- low-density a-InGaZnO4 model with ρ = 5.53 g·cm⁻³, In atom (with a share of the trapped electrons; neighbours O at 2.08, 2.09 and 2.13 Å; nearest metal In at 2.81 Å; 4.34 Å from the defect) at interstitial H (charge -1; as a hydroxyl; nearest metals Zn at 2.3 Å, In at 2.5 Å, In at 2.6 Å, In at 3.0 Å and Ga at 3.5 Å): r2SCAN (remark: not checked against measurements; a learned potential made the glass; metals trap two of the electrons, and in HSE06 such forms are almost never as stable as charge +1; includes a lasting rearrangement of the glass; without the cell's charged background, about 0.2 eV higher per unit of positive charge; with the core hole its sign may differ) initial-state In 1s binding-energy shift (relative to its element's mean in the defect-free film) -0.10 eV, initial-state In 1s binding-energy shift (relative to the same atom without the defect) 0.17 eV